| compound | symmetry | functional | electron effective mass mn* (density of states) [m0] | effective density of states at the conduction band edge at room temperature [cm^-3] | E_CB2 − E_CB1 [eV] | mh* [m0] | valence-band density-of-states effective mass [m0] | 300 K effective density of valence-band states NV [cm^-3] |
|---|---|---|---|---|---|---|---|---|
| yttrium sulfofluoride (YSF) | No. 166 | r2SCAN meta-GGA | 1.6 | 4.9e+19 | 1.64 | 0.94 | 1.6 | 5.1e+19 |
| Cs3ErF6 | C2/m | r2SCAN meta-GGA | 0.49 | 8.6e+18 | 1.38 | 7.6 | 7.9 | 5.6e+20 |